DFT results

We ran GGA-PBEsol on a single Rh adatom on bare bixbyite In2O3(111) (not restricted to non-reactive adsorption) (remark: the same calculation in r2SCAN+rVV10 missed its lab check; it reacts with the surface, and a lower structure may well be missing) and found that its binding energy against the free atom (positive if bound) is 3.75 eV.

We ran B2GP-PLYP-D3(BJ)//ωB97X-D3(BJ) on gaseous NBr2⁻ (triplet, in loosely held pieces, anion of: nitrogen dibromide) and found that its electronic energy of the singlet relative to the triplet is 0.29 eV.

When a Zn atom (bonded to 4 O; 4.00 Å from the defect) at an O vacancy (charge 0; the missing O was bonded to 1 Ga and 3 Zn; nearest metals Ga at 1.4 Å, Zn at 1.7 Å, Zn at 2.0 Å, Zn at 2.2 Å and In at 2.9 Å) in a-InGaZnO (In:Ga:Zn = 1:1:2) is calculated with r²SCAN (remark: not checked against measurements; a learned potential made the glass; with the core hole its sign may differ), the initial-state Zn 1s binding-energy shift (relative to its element's mean in the defect-free film) is -0.02 eV and the initial-state Zn 1s binding-energy shift (relative to the same atom without the defect) is 0.04 eV.

When a C atom (bonded to H and 2 C; 3.3 Å above the adsorbate-free surface's top heavy atom) of intact adsorbed pyridine on bare C54-TiSi2(001) (coverage 0.64 per nm²) is calculated with RPBE ΔSCF on r2SCAN+rVV10 geometries (remark: not checked against measurements; the thin slab distorts; the surface is metastable, as it has a lower form), the core-level C 1s binding-energy shift (relative to C bonded to H and 2 C in gaseous pyridine, 1.39 and 1.39 Å from its heavy neighbours, after adding the adsorbate-free surface's work function) is -2.68 eV.

When O_i in Al5W (No. 182) is calculated with r²SCAN (remark: not checked against measurements), the formation energy relative to that of O's most stable site (extreme Al-rich limit, where a native defect costs no energy) is 0.00 eV, the formation energy relative to that of O's most stable site (extreme W-rich limit, where a native defect costs no energy) is 0.00 eV and the formation energy relative to that of O's most stable site (chemical potentials midway between their two extremes) is 0.00 eV.

When an Al atom (bonded to 4 N at 1.90 to 1.91 Å; 3.4 Å from the defect's centre; 1.0 Å into the Al0.25Ga0.75N from the interface at the N face (000-1) of GaN) at interstitial H (charge +1; 0.2 Å into the GaN from the interface at the N face (000-1) of GaN) in a stack of pseudomorphic Al0.25Ga0.75N on GaN(0001) is calculated with r2SCAN ΔSCF on HSE06 geometries (remark: atoms' shifts narrowly missed their lab check; one small model of the interface; the alloy is an ordered stand-in; the frozen core made Al's shifts 12% off in test molecules), the core-level Al 2p binding-energy shift (relative to the mean line inside the Al0.25Ga0.75N without the defect) is 0.35 eV.

We ran DD-PBE0 on HSE06 geometries on the (V_Al–F_O) defect complex in corundum (Al2O3) (charge 0, spin 1, about C1 symmetry, nucleus: Al with 6 O at 1.82 to 1.99 Å, 1.93 Å from the atom with the most spin) and found that its quadrupole coupling eQVzz/h of ²⁷Al is 3.23 MHz and its net spin on the atom (in its Voronoi cell) is -0.007 electrons.

When the (V_Zn–Ga_Zn) defect complex in wurtzite ZnO (No. 186) (charge 0, spin 1/2, about C1 symmetry, nucleus: Zn with 4 O at 1.97 to 1.98 Å, 3.55 Å from the atom with the most spin) is calculated with r2SCAN on HSE06 geometries (remark: the isotropic part lacks core polarization), the isotropic ⁶⁷Zn hyperfine coupling a is -3.35 MHz and the axial ⁶⁷Zn hyperfine coupling b (A∥ = a + 2b) is -0.36 MHz.

We ran r2SCAN+rVV10 on the etch step (*O)2SiF2 + Cl2(g) → (*O)SiClF2 + *OCl (Cl2 breaking the Si-O back bond) on low-quartz SiO2 (0001) surface covered with geminal silanols at 9.7 OH groups per nm² (1.44 nm² surface cell) and found that its zero-point correction to the activation barrier (from the adsorbed state) is -0.01 eV, its zero-point correction to the transition-state energy (relative to the separated reactants) is 0.01 eV and its zero-point correction to the adsorption energy before reaction is 0.02 eV.

When SiH2(NHtBu)2 adsorbed on bare monoclinic HfO2(-111) (coverage 0.76 per nm², reacted: split into SiC4H12N (on Hf and O) and C4H10N (on Hf), 1 Si-N bond opened) is calculated with rev-vdW-DF2//r2SCAN+rVV10 (remark: not checked against measurements; other products may be lower), the reactive adsorption energy from the gas (negative if exothermic) is -2.21 eV.

We ran optB86b-vdW on r2SCAN geometries on germanium diffusion by exchange with a vacancy in TaSi2 (No. 180) (Si-site species + V_Si pair, chemical-potential range cut off by elemental precipitation or spontaneous vacancies, stability against other compounds not imposed) (remark: the same calculation in r2SCAN missed its lab check; diffusion in real samples may be far faster) and found that its activation energy of diffusion with equilibrium vacancies (Ta-rich) is 1.96 eV and its activation energy of diffusion with equilibrium vacancies (Si-rich) is 2.64 eV.

When the etch step (*Si)3Si• + HCl(g) → (*Si)3SiCl + H(g) (the dangling bond taking Cl from HCl) on Si(111), with one F on each top Si atom (1.15 nm² cell) is calculated with HSE06-D3(BJ)//r2SCAN+rVV10 with a CCSD(T) cluster correction (remark: not checked against measurements), the adsorption energy before reaction (negative if bound) is -0.22 eV, the reaction energy (from the separated reactants to the separated products) is 0.39 eV, the reaction energy (from the separated reactants to the adsorbed products, before desorption) is 0.38 eV and the desorption energy of the gaseous product is 0.01 eV.

When an isolated pair of neutral Ar and Co atoms (lowest electronic state found) is calculated with scalar-relativistic r2SCAN, the energy of the next electron configuration found above the lowest (0.45 Å apart) is 0.81 eV, the energy of the next electron configuration found above the lowest (0.5 Å apart) is 0.25 eV, the energy of the next electron configuration found above the lowest (1 Å apart) is 0.02 eV, the energy of the next electron configuration found above the lowest (1.1 Å apart) is 0.94 eV, the energy of the next electron configuration found above the lowest (1.2 Å apart) is 0.24 eV and the energy of the next electron configuration found above the lowest (1.3 Å apart) is 0.22 eV.

When gaseous Ge(vinyl)3 (name: trivinylgermanium) is calculated with ωB97M-V without VV10//ωB97X-D3(BJ), the dipole moment is 0.47 D.

We ran DD-r2SCAN on In on Zr's site in monoclinic ZrO2 (P21/c) (net spin 2 μB at charge +1 and 1 μB at charge 0) (remark: the same atoms are lower as another defect) and found that its mass-weighted displacement ΔQ between the charge states (+1/0) is 2.71 amu^½ Å and its largest displacement of an atom between the charge states (+1/0) is 0.18 Å.

We ran r²SCAN on an H atom (neighbours In at 1.88 Å (which has 4 O), In at 2.19 Å (5 O); nearest O at 2.73 and 2.89 Å) at an O vacancy holding one H (charge +1; as H on metal; the missing O was bonded to 4 In; nearest metals In at 2.0 Å, In at 2.3 Å, In at 2.5 Å, In at 2.7 Å and In at 3.6 Å) in a-InGaZnO (In:Ga:Zn = 2:1:1) (remark: such values missed their lab check, which had only other elements; a learned potential made the glass) and found that its quadrupole coupling C_Q of ²H is 0.042 MHz and its field-gradient asymmetry η is 0.36.

When Be-doped rocksalt Al0.75Sc0.25N with 6.25% cation substitution and charge-compensating vacancies on 2.08% of the nitrogen sites (no applied stress, one SQS realization with cell contents Al33Sc12Be3N47) is calculated with r2SCAN+rVV10, the effective coordination number of Al is 5.7, the mean bond length of Al is 2.047 Å, the effective coordination number of Sc is 5.8, the mean bond length of Sc is 2.151 Å, the effective coordination number of Be is 3.0 and the mean bond length of Be is 1.758 Å.

When the gas-phase reaction Cu(iPrCp)2 → Cu(iPrCp) + iPrCp is calculated with PBE0-D3(BJ), the shortest Cu-C distance to the leaving ligand in the reactant is 2.035 Å, the longest Cu-C distance to the leaving ligand in the reactant is 3.056 Å, the total Wiberg-Mayer bond order to the leaving ligand is 0.77, the Bader charge on the leaving ligand in the reactant is -0.27 e and the electronic dissociation energy to unrelaxed fragments is 257 kJ/mol.

When the reaction [C2H3O2]* + RuCpEt(CO)2 → [C2H3O2]Ru(C5H5)Et(CO)* + CO (RuCpEt(CO)2 = dicarbonyl(cyclopentadienyl)(ethyl)ruthenium) at a full inhibitor layer of acetic acid (bound by AcOH → C2H3O2* + ½ H2; 7.6 per nm²), less one molecule per cell, on pristine Ru(0001) (10 Pa gas pressure, 1.57 nm² cell) is calculated with transition-state theory on optB88-vdW//r2SCAN+rVV10 (remark: not checked against measurements; from a constrained structure, not a true saddle; with estimated vibrations), the log10 of the rate constant of the reaction from the adsorbed state in s⁻¹ (250 °C) is -15.4.

When L21 Cu2TiAl (crystal structure from r2SCAN) is calculated with PBEsol + Boltzmann transport with a constant relaxation time (remark: the same calculation in r2SCAN missed its lab check on Hall coefficients for a constant mean free path), the ordinary weak-field Hall coefficient at 295 K (negative if electron-like) is -2.09 ×10⁻¹⁰ m³/C.

When the gas-phase reaction SiCl3(NH2) → SiCl2(NH2) + Cl is calculated with a collision-limit estimate on r2SCAN-D4//PBE0-D3(BJ) (remark: not checked against measurements), the log10 of an upper bound on the high-pressure rate constant in s⁻¹ (200 °C) is -32.4, the log10 of an upper bound on the high-pressure rate constant in s⁻¹ (300 °C) is -23.8 and the log10 of an upper bound on the high-pressure rate constant in s⁻¹ (400 °C) is -17.7.

We ran ωB97X-D3(BJ) on gaseous Sc(SH)3 (name: tris(sulfanyl)scandium) and found that its zero-point energy is 0.710 eV, its lowest harmonic wavenumber is 62 cm-1 and its highest harmonic wavenumber is 2711 cm-1.

When AlN:La (16.7 cat%), layered hexagonal structure with the layers fixed flat (no applied stress, one SQS realization with cell contents Al40La8N48) is calculated with r2SCAN+rVV10 (remark: not checked against measurements), the energy relative to the wurtzite phase is 331.6 meV per formula unit.

We ran r2SCAN+rVV10 on HfCl4 on β-Si3N4(0001) with 6.0 Si-H and 6.0 NH per nm² (molecular adsorption, coverage 0.67 nm⁻²) and found that its deformation energy of the surface is 0.06 eV, its deformation energy of the adsorbate is 0.19 eV, its interaction energy of the deformed adsorbate and surface is -0.91 eV, its nonlocal dispersion term of the adsorption energy is -0.39 eV, its zero-point energy change on adsorption is 0.02 eV and its highest harmonic wavenumber of the adsorbate is 388 cm-1.

When one Sc atom on suspended single-layer 1H-TaS2 containing one Ta vacancy (at its landing site) is calculated with rev-vdW-DF2, the Bader charge of Sc is 1.67 e, the Hirshfeld moment of Sc is 0.00 μB, the net spin moment is 0 μB, the shortest Sc-S distance is 2.55 Å and the shortest Sc-Ta distance is 3.38 Å.

When tricarbonyl(trimethylenemethane)ruthenium adsorbed on a full inhibitor layer of ethanol (bound by EtOH → C2H5O* + ½ H2; 4.7 per nm²) on pristine Cu(111) (10 Pa gas pressure, 1.48 nm² cell) is calculated with transition-state theory on r2SCAN+rVV10 (remark: not checked against measurements; with estimated vibrations), the log10 of the equilibrium fractional coverage by the intact molecule, ignoring reactions (250 °C) is -10.7.

When the Te(SH)⁻ + H dissociation channel of electron attachment to an isolated TeH(SH) molecule is calculated with r2SCAN-D4//ωB97X-D3(BJ) (remark: not checked against measurements), the thermochemical threshold energy at 0 K is 0.57 eV.

We ran a collision-limit estimate on ωB97M(2)//PBE0-D3(BJ) with Lindemann falloff on the gas-phase reaction WO2Cl → WOCl + O (remark: not checked against measurements) and found that its log10 of an upper bound on the rate constant in s⁻¹ (300 °C, in 100 Pa of N2) is -48.7.

When an isolated [110] nanowire with a diameter of 0.46 nm, made of CoSi2 (No. 225) (5 atoms per unit cell, composition Co2Si3) is calculated with r²SCAN (remark: magnetic here, unlike the bulk, perhaps spuriously; functionals differ widely on its moments; a lower magnetic state may have been missed), the density of states at the Fermi level is 0.601 states/(eV atom).

When the aqueous conversion of [Zn(C5H7O2)(H2O)4]⁺ (octahedral, singlet, ligand bound by 2 carbonyl O) to [Zn(C5H7O2)(H2O)3]⁺ (trigonal bipyramidal, singlet, ligand bound by 2 carbonyl O) (balanced by liquid water; ligand, in any protonation state: acetylacetonate) is calculated with LC-ωPBE-D3(BJ)/SMD//B3LYP-D4 with no outer waters (remark: not checked against measurements), the standard Gibbs energy change at 25 °C is -0.8 kJ/mol.

When Ti(HCl)(NH2)Cp adsorbed on N/Ti-terminated TiN(100) is calculated with optB88-vdW//rev-vdW-DF2 (remark: the same calculation in rev-vdW-DF2 missed its lab check; some starts fell apart, so it may be short-lived), the formation energy (against Ti(s), CH4(g), HCl(g), NH3(g) and H2(g)) is 4.36 eV.

When a Zn atom (bonded to 5 O at 1.93 to 2.45 Å) in amorphous InGaZnO4 of low density (5.53 g/cm³) (defect-free, quenched sample 5) is calculated with r²SCAN (remark: such values missed their lab check; a learned potential made the glass), the quadrupole coupling C_Q of ⁶⁷Zn is -32.1 MHz and the field-gradient asymmetry η is 0.43.